Si2N2O, recoiling Si atom, sinoite structure, axes c < b < a, bonded to 3 N and 1 O, 200-atom cell at 0 K, kicked about 3° off the line of one of its bonds, away from that neighbour, 68° from pointing at a bonded neighbour, 81° from the c axis, on a line that passes 1.6 Å from the N atom 0.7 Å ahead; r2SCAN molecular dynamics (remark: this method missed its lab check in oxides; from the kinematics of one head-on collision with a free atom); minimum incident Xe ion energy to transfer the threshold displacement energy (any surviving defect) 70.6 eV; electron beam energy threshold for any lasting displacement damage 382 keV
Sb2Te3, recoiling Te atom, tetradymite structure, bonded to 6 Sb, 140-atom cell at 0 K, at r2SCAN+rVV10's lattice, kicked along [0.07 -1 0.93 0.13], 47° from pointing at a bonded neighbour, on a line that passes 1.9 Å from the Te atom 4.0 Å ahead; r2SCAN molecular dynamics (remark: not checked against measurements; from the kinematics of one head-on collision with a free atom); minimum incident Xe ion energy to transfer the threshold displacement energy (any surviving defect) 12.5 eV; electron beam energy threshold for any lasting displacement damage 491 keV
hexagonal silicon carbide [P63mc], lattice C atom given an initial recoil energy, 4H structure, one of the nonequivalent lattice sites, 4-fold coordinated by Si, 192-atom simulation cell, T = 0 K, initial velocity ~3° from directly away from a bonded atom, at 68° to a nearest-neighbor direction and 112° to the c-axis, aimed 1.6 Å wide of the Si atom 3.2 Å ahead; r2SCAN molecular dynamics (remark: not checked against measurements; from the kinematics of one head-on collision with a free atom); minimum incident Xe ion energy to transfer the threshold displacement energy (any surviving defect) 70.3 eV; electron beam energy threshold for any lasting displacement damage 107 keV
cubic indium phosphide [F-43m], lattice P atom given an initial recoil energy, primary knock-on atom with 4 bonds to indium, 0 K simulation cell of 144 atoms, launched roughly 3° off [110] and 33° from head-on toward a bonded neighbor, launch line passing 0.2 Å from the phosphorus atom 4.2 Å ahead; r2SCAN molecular dynamics (remark: not checked against measurements; may be off, as a trajectory didn't conserve energy well; from the kinematics of one head-on collision with a free atom); minimum incident Xe ion energy to transfer the threshold displacement energy (any surviving defect) 26.5 eV; electron beam energy threshold for any lasting displacement damage 194 keV